α-cristobalite SiO2(101) with 4.9 single silanols per nm², O atom (in C2H7O3Si; bonded to H and O; accepting an H bond from O, donating an H bond to O) of the adsorbed product of the step O-SiHMe2* + O3 → O-SiMe2(OOOH)* (earlier: SiH2Me2 binds at O-H and loses H as H2), coverage 0.61 per nm² | r2SCAN ΔSCF on r2SCAN+rVV10 geometries (remark: its lab check passed, but had no case like this; the product may have lower forms) | initial-state part of the O 1s shift (relative to the substrate's own line) 1.48 eV